First-principles data

At the rev-vdW-DF2 level, the S adatom on the mixed Co/Si-terminated CoSi₂(110) surface (S coverage 1.2 atoms/nm², lowest-energy site) shows a smallest of the three sulfur vibration frequencies in the rigid-lattice approximation of 137 cm⁻¹, a second lowest of the three S normal-mode frequencies in a rigid host of 168 cm⁻¹ and a S vib. freq. (fixed host, max. of 3 modes) of 313 cm⁻¹.